{"formula": "Co at the coherent Cu(111)/bilayer h-BN interface", "case": "one solute atom per 0.66 nm², matched at 1:1 surface cells, rotated by 0°, BN strained by 0.7% and 0.7%", "xc": "r²SCAN+rVV10", "remark": "not checked against measurements; an idealized interface, with no sites tried inside the BN; includes a transfer of charge that parted faces wouldn't have", "free-surface segregation energy of a solute from a substitutional site in bulk Cu to the BN fracture surface (negative if bound) [eV]": 3.61}
{"formula": "Cr at the Cu(111)/3C-SiC(111) coincidence interface with Si-terminated SiC", "case": "one solute atom per 0.72 nm², matched at 13:9 surface cells, rotated by 13.9°, SiC strained by -1.4% and -1.4%", "xc": "r²SCAN", "remark": "not checked against measurements; an idealized interface, with no sites tried inside the SiC; the conductor would break within itself first; includes a transfer of charge that parted faces wouldn't have", "free-surface segregation energy of a solute from a substitutional site in bulk Cu to the SiC fracture surface (negative if bound) [eV]": -0.60}
{"formula": "platinum at the Σ5 (310)[001] symmetric tilt grain boundary in fcc copper", "case": "one solute atom per 0.81 nm²", "xc": "r²SCAN", "remark": "not checked against measurements", "free-surface segregation energy, ΔE_seg^FS, relative to substitutional solute in bulk Cu, with the solute where cleavage leaves it (negative = segregation favored) [eV]": 0.12}
{"formula": "As at the coincidence interface of Cu(111) with N-terminated TiN(111)", "case": "one solute atom per 0.66 nm², matched at 4:3 surface cells, rotated by 30°, TiN strained by -2.4% and -2.4%", "xc": "r²SCAN", "remark": "not checked against measurements; an idealized interface, with no sites tried inside the TiN", "E_seg,FS (solute, bulk Cu substitutional site to Cu fracture surface, negative if bound) [eV]": -1.31}
{"formula": "Cl-segregated Cu(111)/W(110) coincidence interface", "case": "one solute atom per 1.11 nm², matched at 10:8 surface cells, rotated by 5.3°, W strained by -0.3% and -2.3%", "xc": "r²SCAN", "remark": "not checked against measurements; an idealized interface, with no sites tried inside the W; the conductor would break within itself first", "E_seg,FS (solute, bulk Cu substitutional site to Cu fracture surface, negative if bound) [eV]": -3.83}